## Ag2S in Cmcm, electrons
r2SCAN + spin-orbit coupling results
Seebeck coefficient S at T = 600 K and doping concentration 1e+18 cm⁻³: -486 uV/K
Seebeck coefficient S at T = 600 K and doping concentration 1e+19 cm⁻³: -290 uV/K
Seebeck coefficient S at T = 600 K and doping concentration 1e+20 cm⁻³: -128 uV/K
Seebeck coefficient S at T = 600 K and doping concentration 1e+21 cm⁻³: -75 uV/K